According to HSE, Ba1 Gd1 I1 O6 (space group P312) (remark: doubtful) has a mh* (harmonic average over directions) of 1.480 m₀. At the GGA-PBEsol level, ordered Mg2Sn0.5Si0.5O4 (space group P3m1) shows a mh* (harmonic average over directions) of 3.389 m₀. At the TASK level, Mg1 Se3 Si1 (space group C2/c) shows a mh* (harmonic average over directions) of 1.075 m₀. According to LAK, Hf2 P2 Pd1 Ru1 (space group Ama2) has a mh* (harmonic average over directions) of 0.390 m₀. According to HSE12, At1 I7 Zn4 (space group Cm) (remark: doubtful) has a mh* (harmonic average over directions) of 0.686 m₀. At the r2SCAN+D3(BJ) level, C5H5FBrN (space group P21/m) (remark: doubtful) shows a mh* (harmonic average over directions) of 2.500 m₀. According to r²SCAN, C2H6N4Se2 (space group P21/c) (under biaxial strain of +1.5% in the (001) plane) has a mh* (harmonic average over directions) of 1.365 m₀. According to HISS, C6H4F8N2O6 (space group P-1) (under an applied pressure of 0.5 GPa) (remark: doubtful) has a mh* (harmonic average over directions) of 5.271 m₀. According to r2SCAN+D3(BJ), Br2 Cl4 Zr3 (space group P3m1) has a mh* (harmonic average over directions) of 0.645 m₀. According to GGA-PBEsol, MgCd6S7 (space group R3m) (+1.5% biaxial strain in the (0001) plane) has a mh* (harmonic average over directions) of 0.368 m₀, an E_strained − E_unstrained of 2.946 meV/atom and a ⟨σ∥⟩ (tension positive) of 1.424 GPa. According to GGA-PBEsol, As1 Au1 O6 Sr2 (space group C2/m) has a mh* (harmonic average over directions) of 2.943 m₀. At the rev-vdW-DF2 level, S1 Se1 Tl1 (space group P21/c) (under an applied pressure of 1.5 GPa) shows a mh* (harmonic average over directions) of 0.624 m₀.